Within DFT (r2SCAN), electron self-trapping in Ca<sub>2</sub>TiO<sub>4</sub> (Pnma) is found to have an E<sub>ST</sub> of 0.63 eV, an energy level below the conduction band minimum of 1.85 eV, a lattice deformation energy of 1.22 eV and a barrier height for site-to-site hopping of 0.39 eV.
A self-trapped hole polaron in Cs<sub>3</sub>Tb<sub>2</sub>DyS<sub>6</sub> (C2/m) was studied in r2SCAN+rVV10, where its E<sub>ST</sub> equals 0.03 eV, its height of the level above the top of the valence band equals 0.47 eV and its lattice deformation energy equals 0.44 eV.
Within DFT (r2SCAN), a self-trapped hole polaron in Ba<sub>3</sub>Ca<sub>2</sub>Si<sub>2</sub>N<sub>6</sub> (C2/c) is found to have an E<sub>ST</sub> of 0.10 eV, a height of the level above the top of the valence band of 0.50 eV and a lattice deformation energy of 0.40 eV.
A self-trapped hole in Ba2Y(CO3)2F3 (Pbcn) was studied in DFT (r2SCAN), where its E<sub>ST</sub> equals 1.07 eV, its height of the level above the top of the valence band equals 2.44 eV, its lattice deformation energy equals 1.37 eV and its barrier height for site-to-site hopping equals 0.30 eV.
A self-trapped electron in LiAl(NH2)4 (P21/c) was studied in r2SCAN+rVV10 (remark: no self-trapped carrier was found), where its E<sub>ST</sub> equals 0.00 eV.
Within DFT (r2SCAN), electron self-trapping in Mg<sub>2</sub>Si<sub>2</sub>As<sub>3</sub>P (C2) (remark: no self-trapped carrier was found) is found to have an E<sub>ST</sub> of 0.00 eV.
A self-trapped hole in CaTa2O(P4O13)(P2O7) (C2/m) was studied in DFT (r2SCAN), where its E<sub>ST</sub> equals 1.19 eV, its height of the level above the top of the valence band equals 2.67 eV and its lattice deformation energy equals 1.48 eV.
Electron self-trapping in Cu<sub>2</sub>MgGeTe<sub>4</sub> (I-42m) was studied in r2SCAN+rVV10 (remark: no self-trapped carrier was found), where its E<sub>ST</sub> equals 0.00 eV.
Within DFT (r2SCAN), electron self-trapping in Y<sub>2</sub>ZnO<sub>4</sub> (C2/m) is found to have an E<sub>ST</sub> of 0.98 eV, an energy level below the conduction band minimum of 2.87 eV and a lattice deformation energy of 1.89 eV.
A self-trapped hole polaron in Sr<sub>2</sub>TiO(PO<sub>4</sub>)<sub>2</sub> (Cc) was studied in DFT (r2SCAN), where its E<sub>ST</sub> equals 0.93 eV, its height of the level above the top of the valence band equals 2.31 eV and its lattice deformation energy equals 1.38 eV.
Within DFT (r2SCAN), electron self-trapping in KTlO<sub>2</sub> (R-3m) (remark: no self-trapped carrier was found) is found to have an E<sub>ST</sub> of 0.00 eV.
Within DFT (r2SCAN), a self-trapped electron in InAl3P4 (P-43m) (remark: no self-trapped carrier was found) is found to have an E<sub>ST</sub> of 0.00 eV.